Calculated properties

ferroelectric LiNbO3 in R3c, interstitial Cu by r2SCAN with HSE06 band edges (remark: a lower state may be missing; the carriers may be the host's own; a charge may not be stable; a further charge may be stable) → maximum stable charge state, q_max 5 e
the second intermediate in the aqueous cleavage of the Si-Si bond of SiH(SiH3)(OH)-SiH3 (a cluster model of silicon) by F⁻, 3 further explicit waters, etchant at 1 mol/L, associative path; at this point: with the bond broken and a new group on the center by B3LYP-D4/C-PCM → r(Si–Si_leaving) 4.109 Å, length of the new Si-F bond 1.648 Å, angle between the newly bound group and the leaving group at the reaction center 110 degrees
non-crystalline InGaZnO4, reaction Zn-O + H2O → Zn-OH + H-O of one molecule with one Zn-O bond, at one 1.97 Å bond picked for a low transition state, with the attacked Zn bonded to 4 O, and the leaving O to 2 Zn and 2 In at angles of 84°, 113° and 166° to the bond by transition-state theory on r2SCAN+rVV10 (remark: not checked against measurements; a learned potential made the glass; other bonds change too; the search is unsure in glasses with a metal; the attacked bond doesn't fully break; no tunnelling or back reaction) → decadic logarithm of the rate in s⁻¹, normalised per bond, with the dissolved molecules in equilibrium with 1 bar of gas at 400 °C 5.3, decadic logarithm of the rate in s⁻¹, normalised per bond, with the dissolved molecules in equilibrium with 1 bar of gas at 900 °C 5.0
gas-phase dissociation MnCp⁻ → Mn + Cp⁻ by ωB97M-V//ωB97X-D3(BJ) (remark: not checked against measurements) → ΔE_diss(0 K) 1.17 eV